Calculated properties

compound & symmetry & functional & modulus of rigidity [GPa] & Young's modulus [GPa] \\
\hline
Cu3 Se2 Te2 V1 & Cmm2, no. 35 & r²SCAN+rVV10 & 24 & 59 \\
Cd1 Ge1 Li2 O4 & Pmn2$_{1}$, no. 31 & r2SCAN meta-GGA & 37 & 97 \\
Ir16Si15P & Cm & r2SCAN meta-GGA & 91 & 240 \\
In3 S6 Sc1 & Pm, no. 6 & r²SCAN+rVV10 & 18 & 47 \\